compound  case  functional  closest Ru-Al separation at the solute atom [Å]  closest Ru-Ni separation at the solute atom [Å]  Bader charge on the Ru solute atom [e]  local magnetic moment of the Ru solute from Hirshfeld analysis [Bohr magnetons]  Voronoi atomic volume of segregated Ru [Å³]
Ru substituting for Al at the Σ9 (221)[1-10] symmetric tilt grain boundary in CsCl-type NiAl  most stable site, one solute atom per 0.74 nm²  r2SCAN  2.51  2.56  -1.71  0.00  13.2